Simulation summary

Ru3Sb (Pm-3m) by PBEsol -> density of states within about 0.4 eV of the Fermi energy 1.558 states/eV per atom
TaWSi4 (Cmmm) by r2SCAN -> density of states within about 0.4 eV of the Fermi energy 0.235 states/eV per atom
MoWTe4, sheet by AM05 -> density of states within about 0.4 eV of the Fermi energy 0.260 states/eV per atom
rock-salt HfN (Fm-3m), neutral Hf vacancy, 32-atom cell by PBEsol -> density of states within about 0.4 eV of the Fermi energy 0.285 states/eV per atom
Cu (copper), Ni_Cu center, 1 of 27 replaced by PBE -> density of states within about 0.4 eV of the Fermi energy 0.308 states/eV per atom
AlB2-type ZrB2 (P6/mmm), C substituting for B, 1 in 16 by PBE -> density of states within about 0.4 eV of the Fermi energy 0.144 states/eV per atom
FeB-type titanium monosilicide, Hf_Ti center, dopant: Hf, 25% by LDA -> density of states within about 0.4 eV of the Fermi energy 0.385 states/eV per atom
Pd2TeS3 (P21) by PW91 -> density of states within about 0.4 eV of the Fermi energy 0.594 states/eV per atom
ZrTa4C5 (I4/m), N_C center (next to 4 Ta and 2 Zr), 1 of 15 replaced by PBEsol -> density of states within about 0.4 eV of the Fermi energy 0.293 states/eV per atom
NbMo3S4Se4 (Pm), Sb substituting for Se (site 1 of 4), 25% Sb by r2SCAN -> density of states within about 0.4 eV of the Fermi energy 0.239 states/eV per atom
Hf3Ti2MoN6 (P-62m) by LDA -> density of states within about 0.4 eV of the Fermi energy 0.347 states/eV per atom, enthalpy of mixing ΔH_mix from the P-6m2 end members HfTiN2 and HfMoN2 -45.14 meV per atom
ordered Si0.5Sn0.5 (P1) by PBE -> density of states within about 0.4 eV of the Fermi energy 0.099 states/eV per atom